| Formula | Space group | Method | Remark | Formation energy referenced to the Fmmm phases of Cr₄Ni and Cr₄Pd [meV per atom] |
|---|---|---|---|---|
| PdNiCr₈ | Cmmm | GGA-PBEsol | doubtful: the cell and its end members may not have kept one structure | -11.31 |